Simulation summary

- Ag2 Be1 Se4 Si1 (space group No. 82): DFT (r2SCAN) calculated band gap 1.9 eV
- Ga2O3 (space group Pbcn), (100) surface, 7.4 Å film: r2SCAN+D3(BJ) calculated band gap 3.1 eV [measured: bulk Ga2O3 (β, C2/m): optical gap = 4.7 eV (single crystal, (100) face, UV transmission)]
- L12 TiPt3 (space group No. 221): WC calculated band gap 0.0 eV
- SrZn2As2 (space group I4/mmm): hybrid DFT (HSE06) calculated band gap 0.7 eV
- zirconium sulfide Zr2S (space group No. 164), (11-20) face, d_slab = 3.5 Å: hybrid DFT (HSE06) calculated band gap 0.0 eV
- Sc-Ru-Ni-Zn compound ScRuNiZn (space group No. 216): hybrid DFT (HSE06) calculated band gap 0.0 eV
- magnesium rhodium carbide Mg2Rh6C (space group No. 225), (111) face, d_slab = 13.6 Å: r2SCAN+D3(BJ) calculated band gap 0.0 eV
- Ba2CoN2, (001) film, about 13 Å thick (on the ordered crystal's own axes), with C for the outermost N: PBEsol+SOC calculated band gap 0.2 eV
- Ir-Pt-Pd compound Ir3Pt2Pd (space group No. 2): hybrid DFT (HSE06) calculated band gap 0.0 eV
- Pt6Ir4AlCo (space group Amm2): hybrid DFT (HSE06) (remark: not the ground state) calculated band gap 0.0 eV
- strontium molybdate(VI) (SrMoO4) (space group No. 63), (100) face, d_slab = 7.6 Å: HSE12 calculated band gap 6.3 eV
- barium indium antimonide BaInSb (space group No. 62), (100) face, d_slab = 8.2 Å: WC calculated band gap 0.0 eV
- beryllium mercury telluride BeHg5Te6 (space group No. 8): hybrid DFT (HSE06) calculated band gap 0.5 eV
- La-Rh-In compound La2Rh2In (space group No. 127): HSE12 calculated band gap 0.0 eV
- Ge1 Ru1 Sc2 Si1 (space group No. 12), (010) face, d_slab = 6.1 Å: HISS calculated band gap 0.0 eV
- calcium tin telluride CaSn2Te3 (space group No. 164), (10-10) face, d_slab = 11.6 Å: DFT (PBEsol) calculated band gap 0.6 eV